First-principles data

We ran PBEsol on a (010)-oriented surface of Ag2SiSe3 in P2_1/c (10.3 Å thin film) and found that its EA is 4.0 eV.

When a (11-20)-oriented surface of InAgSe2 in R-3m (7.9 Å thin film) is calculated with r2SCAN, the surface energy per unit area is 0.4 J m-2.

When MnCoCaGe2 in I-4m2 is calculated with PBEsol, the bulk modulus B is 100 GPa.

We ran HSE06 on the (010) surface of BeCdSe2 in Pmc21 (7.0 Å film) and found that its average distance from each atom to its closest neighbor is 2.349 angstrom, its slab thickness d between the centres of the outermost atoms is 4.777 angstrom and its shortest interatomic contact is 2.291 angstrom.

We ran HSE06 on Pt2SeS in P4_2 and found that its density is 11.33 g/cc, its average distance from each atom to its closest neighbor is 2.371 angstrom, its lattice parameter a is 6.588 angstrom, its c-axis lattice parameter is 6.768 angstrom, its S–neighbour distance averaged over the 4 closest atoms is 2.380 angstrom and its Se–neighbour distance averaged over the 4 closest atoms is 2.402 angstrom.

We ran r2SCAN on In substituting for Ga (4-fold site) in Sr2Zn4Ga3Ge in C222 (1 in 9) and found that its ΔE_sub is 0.1 eV.

We ran r²SCAN+D3(BJ) on Sc6Zn2Cd3Si in Amm2 and found that its V/N is 20 A^3/atom.

We ran BEEF-vdW on neutral V(Sn) (site 2 of 2) in Sn2TiZr2Se10 in P3m1 (45-atom supercell, elemental reference states) (remark: doubtful: it includes the strain energy of another functional's geometry) and found that its ΔEf is 2.2 eV.